Calculated properties

TiSnS3Se (space group C2/m) by mBEEF (remark: doubtful: it includes the strain energy of another functional's geometry) → formation energy -0.80 eV/atom
CaCdOSe (space group P6_3mc) by r²SCAN+rVV10 → formation energy -1.85 eV/atom
ordered CdSe0.2Te0.8 (space group I-4m2) by r²SCAN → formation energy -0.60 eV/atom
TaMo2Si6 (space group C222) by DFT-LDA (remark: doubtful: it includes the strain energy of another functional's geometry) → formation energy -0.54 eV/atom
CsKFeGeTe4 (space group I222) by PET-OMat-S (machine-learned potential) → formation energy -0.45 eV/atom
CaHfSi2O7 (space group C2) by r²SCAN+D3(BJ) → formation energy -3.41 eV/atom
La4Cu2AuGe (space group Pmm2) by MACE-MPA-0 (machine-learned potential) → formation energy -0.49 eV/atom
Rb2Li2ThO4 (space group C2/m) by MACE-MPA-0 (machine-learned potential) → formation energy -2.40 eV/atom
Ag3Ga2 (space group P-3m1) by r²SCAN → formation energy 0.05 eV/atom
ordered In0.5Ga0.5P0.75Sb0.25 (space group R3m) by GGA-PBEsol → formation energy -0.19 eV/atom
CsInC2S6 (space group R-3) by WC (remark: doubtful: it includes the strain energy of another functional's geometry) → formation energy -0.21 eV/atom
Ga2AlN2P (space group P3m1) by MACE-MPA-0 (machine-learned potential) → formation energy -0.51 eV/atom
RuGa2Al6 (space group P-62m) by r²SCAN → formation energy -0.21 eV/atom
CsTl2BiF6 (space group R3) by r²SCAN+rVV10 → formation energy -2.40 eV/atom
TeSe2 (space group C2) by r²SCAN+D3(BJ) → formation energy -0.01 eV/atom
HfZr3O (space group Pm-3m) by BEEF-vdW → formation energy -1.10 eV/atom
HfNb3PdIn (space group P1) by BLYP (remark: doubtful: it includes the strain energy of another functional's geometry) → formation energy -0.12 eV/atom
TaAgZnIn (space group P4mm) by HSE → formation energy 0.01 eV/atom
ordered Cd0.75Hg0.25Te (space group Pm) by GGA-PBEsol → formation energy -0.32 eV/atom
Ga2Se3 (space group Cm) by DFT-LDA → formation energy -0.54 eV/atom [experimental value: Ga2Se3 (phase not stated): formation enthalpy = -405.85 kJ/mol, or -0.84127 eV/atom (298 K)]
Cd6S2Te3Se (space group Cm) by r²SCAN → formation energy -0.64 eV/atom
MgLu2Al7 (space group P-4m2) by r²SCAN → formation energy -0.18 eV/atom
Co2FePb (space group Fm-3m) by HSE → formation energy 0.11 eV/atom
Pb3Si5 (space group I-42m) by GGA-PBEsol → formation energy 0.37 eV/atom